DFT results

PBEsol + harmonic transition-state theory on rescaled r2SCAN geometries and vibrations gives an extra C atom in amorphous Ru80P20 (mean over cells, no tunneling) (remark: not checked against measurements; for H in metallic glasses such barriers are mostly above the measured ones; a learned potential made the glass; may be off by several orders of magnitude) a log₁₀(D/m² s⁻¹) at 25 °C of -31.5, a log₁₀(D/m² s⁻¹) at 100 °C of -26.5 and a log₁₀(D/m² s⁻¹) at 400 °C of -17.6.
PBEsol + harmonic transition-state theory on rescaled r2SCAN geometries and vibrations predicts that a single He atom inserted into amorphous TaN (mean over cells, no tunneling) (remark: not checked against measurements; one hop may have a higher saddle; an unconverged hop may be higher; the chain of hops may not join up in DFT; mostly host atoms move at a saddle, so the prefactor is poor; for H in metallic glasses such barriers are mostly above the measured ones; a learned potential made the glass; may be off by several orders of magnitude) has a log₁₀(D/m² s⁻¹) at 25 °C of -57.9, a log₁₀(D/m² s⁻¹) at 100 °C of -47.6 and a log₁₀(D/m² s⁻¹) at 400 °C of -29.4.
PBEsol + harmonic transition-state theory on rescaled r2SCAN geometries and vibrations gives interstitial boron (B(i)) diffusion in tetragonal NbAl3 (niobium trialuminide) (I4/mmm) (in the slowest direction, nearly isotropic) (remark: not checked against measurements) a log₁₀ D (D in m²/s) at 100 °C of -36.7, a log₁₀ D (D in m²/s) at 400 °C of -22.5, a log₁₀ D (D in m²/s) at 800 °C of -16.0, an Arrhenius activation energy Ea of diffusion at 400 °C of 2.36 eV and a log10 D0 (D0 in m²/s, T = 400 °C) of -4.9.
PBEsol + harmonic transition-state theory on rescaled r2SCAN geometries and vibrations predicts that interstitial phosphorus (P(i)) diffusion in hexagonal VSi2 (vanadium disilicide) (P6222) (on the way P takes a site of Si and pushes that atom out, in the slowest direction, within the (001) plane) (remark: not checked against measurements; one saddle of the network is mostly a move of host atoms, with an assumed prefactor; a lower path may have been missed; most of the impurity would be trapped at vacancies, so a measured diffusivity would be lower) has a log₁₀ D (D in m²/s) at 100 °C of -24.3, a log₁₀ D (D in m²/s) at 400 °C of -16.2, a log₁₀ D (D in m²/s) at 800 °C of -12.5, an Arrhenius activation energy Ea of diffusion at 400 °C of 1.33 eV and a log10 D0 (D0 in m²/s, T = 400 °C) of -6.2.
r2SCAN + harmonic transition-state theory predicts that interstitial chlorine (Cl(i)) diffusion in orthorhombic Mo2C (dimolybdenum carbide) (Pbcn) (in the fastest direction, along [001]) (remark: not checked against measurements; the lowest interstitial has a host atom off its site, which may take a high barrier to reach; in the undisturbed crystal it would dissolve less, bind to vacancies more strongly and perhaps move faster; the small cell strains the saddle, raising its energy; one saddle of the network is mostly a move of host atoms, with an assumed prefactor; most of the impurity would be trapped at vacancies, so a measured diffusivity would be lower; reaching this path from the most stable site may cost more) has a log₁₀ D (D in m²/s) at 100 °C of -15.4, a log₁₀ D (D in m²/s) at 400 °C of -11.6, a log₁₀ D (D in m²/s) at 800 °C of -9.9, an Arrhenius activation energy Ea of diffusion at 400 °C of 0.63 eV and a log10 D0 (D0 in m²/s, T = 400 °C) of -6.9.
PBEsol + harmonic transition-state theory on rescaled r2SCAN geometries and vibrations gives Br migration by the interstitial mechanism in HfN (Fm-3m) (at rest Br takes a site of N and pushes that atom out) (remark: not checked against measurements; the small cell strains the interstitial, raising its energy; the small cell strains the saddle, raising its energy; most of the impurity would be trapped at vacancies, so a measured diffusivity would be lower) a log₁₀ D (D in m²/s) at 100 °C of -42.9, a log₁₀ D (D in m²/s) at 400 °C of -27.0, a log₁₀ D (D in m²/s) at 800 °C of -19.6, an Arrhenius activation energy Ea of diffusion at 400 °C of 2.64 eV and a log10 D0 (D0 in m²/s, T = 400 °C) of -7.2.
PBEsol + harmonic transition-state theory on rescaled r2SCAN geometries and vibrations predicts that an extra Br atom in amorphous Ru50Ta50 (mean over cells, no tunneling) (remark: not checked against measurements; a site's energy may be too low, if the glass itself settled; a most stable site has a host atom moved to another place, and a lower one may have been missed; the chain of hops may not join up in DFT; for H in metallic glasses such barriers are mostly above the measured ones; a learned potential made the glass; may be off by several orders of magnitude) has a log₁₀(D/m² s⁻¹) at 25 °C of -48.9, a log₁₀(D/m² s⁻¹) at 100 °C of -40.5 and a log₁₀(D/m² s⁻¹) at 400 °C of -25.7.
PBEsol + harmonic transition-state theory on rescaled r2SCAN geometries and vibrations gives interstitial boron (B(i)) diffusion in cubic CoSi2 (cobalt disilicide) (Fm-3m) (at rest B takes a site of Co and pushes that atom out) (remark: not checked against measurements; the lowest interstitial has a host atom off its site, which may take a high barrier to reach; in the undisturbed crystal it would dissolve less, bind to vacancies much more strongly and perhaps move faster; reaching this path from the most stable site may cost more) a log₁₀ D (D in m²/s) at 100 °C of -39.2, a log₁₀ D (D in m²/s) at 400 °C of -24.6, a log₁₀ D (D in m²/s) at 800 °C of -17.8, an Arrhenius activation energy Ea of diffusion at 400 °C of 2.43 eV and a log10 D0 (D0 in m²/s, T = 400 °C) of -6.3.